DFT results

SiO2 (amorphous, dried, strained and exposed Si, free OH: 1.4/nm²), O atom (in C8H11O2Si; bonded to C and Si; one of 2 alike) of reacted SiPh(OMe)3 (split into C8H11O2Si (on O) and CH3O (on Si)), coverage 0.69 per nm² by HSE06 ΔSCF on r2SCAN+rVV10 geometries (remark: its lab check passed, but had no case like this; one small patch, and a learned potential made the glass; the surface is metastable, as it has a lower form; other products may be lower) -> O 1s BE (vs. E_vac of the adsorbate-free surface, one-point calibration to experiment) 536.96 eV, O 1s CLS relative to the substrate component -1.20 eV
amorphous Al2O3 with 7.2 OH per nm², O atom (bonded to C, and to Al of the surface; accepting an H bond from O) of intact adsorbed acetylacetone (enol), coverage 0.90 per nm² by HSE06 ΔSCF on r2SCAN+rVV10 geometries (remark: one small patch, and a learned potential made the glass; the surface is metastable, as it has a lower form) -> O 1s BE (vs. E_vac of the adsorbate-free surface, one-point calibration to experiment) 537.96 eV, O 1s CLS relative to the substrate component 1.97 eV
OH-terminated m-HfO2(-111) (terminal OH: 2.3 nm⁻², bridging OH: 2.3 nm⁻²), surface O atom (bonded to Hf, and to Hf of the adsorbate; accepting an H bond from O; level with the adsorbate-free surface's top heavy atom) beside the adsorbed product of the step O-H* + Hf(NEtMe)4 → O-Hf(NEtMe)3* + HNEtMe, coverage 0.76 per nm² by PBEsol ΔSCF on r2SCAN+rVV10 geometries (remark: its lab check passed, but had no case like this; the product may have lower forms) -> O 1s BE (vs. E_vac of the adsorbate-free surface, one-point calibration to experiment) 535.09 eV, O 1s CLS relative to the substrate component -0.26 eV